{"formula": "monoclinic MgK2GeSe2S2", "sg": "C2", "xc": "PET-MAD-S 1.6 (machine-learned potential)", "E_f [eV per atom]": -1.2}
{"formula": "tetragonal SnNiNa2Te4", "sg": "I-4", "xc": "AM05+U", "mean atomic volume [Å³ per atom]": 30}